Computed values

Compound	Symmetry	Theory	K0 [GPa]
ZrTaN3	Ibca	r²SCAN	250
tetragonal Li4TaO4	I4/m, No. 87	r²SCAN	83